Computed values

Mg$_{2}$AuZn$_{3}$ (No. 166)
functional: r2SCAN
lowest optical-branch frequency at the BZ center (negative for an imaginary mode): 51.74 1/cm

ordered Sc$_{0.8}$Al$_{0.2}$N (No. 71)
functional: r2SCAN
bulk modulus K: 219 GPa

Nb$_{3}$W$_{5}$ (No. 123)
functional: PBEsol
DOS near E$_{F}$ (about ±0.2 eV): 0.485 states/eV per atom

Sc$_{2}$WN$_{4}$ (No. 70)
functional: r2SCAN+D3(BJ)
remark: doubtful
mean electronic dielectric constant ε$_{∞}$: 7.355
long-wavelength index of refraction (isotropic average): 2.712

MgSc$_{2}$ZrO$_{6}$ (No. 146)
functional: PBEsol
formation enthalpy: -3.38 eV atom⁻¹

CuAl2-type In$_{2}$Cu (No. 140)
functional: r2SCAN
calculated energy band gap: 0.00 eV

Ga$_{3}$PBi$_{2}$ (No. 156)
functional: HSE06
remark: doubtful: it includes the strain energy of another functional's geometry
formation enthalpy: -0.08 eV atom⁻¹

Li$_{4}$CdN$_{2}$ (No. 166)
functional: PBEsol
calculated direct gap E$_{g}$,dir: 1.527 eV